First-principles data

Formula; Symmetry; Case; Method; Result
LaYTa2O8; Cm; 2 + 2 superlattice; SevenNet-l3i5 (machine-learned potential); volume 14 Å³/atom
SnSb; Pmna; 4 + 4 superlattice; HSE06; density of states within about 0.4 eV of the Fermi level 0.419 states/eV per atom